W$_2$MoS$_3$Se$_3$ (Cm, no. 8), two-dimensional structure, 1 layer / MACE-MPA-0+D3(BJ) (machine-learned potential) / energy of cleavage 0.51 J m⁻²
SnPt$_2$S$_2$Se$_4$ (C2, no. 5), two-dimensional structure, 2 layers / PET-MAD-S 1.6+D3(BJ) (machine-learned potential) / energy of cleavage 0.38 J m⁻²
4H-gallium selenide, two-dimensional structure, 1 layer / PBE+D4 / energy of cleavage 0.34 J m⁻²
HfSTe (P3m1, no. 156), two-dimensional structure, 2 layers / PBE+D3(BJ) / energy of cleavage 0.45 J m⁻²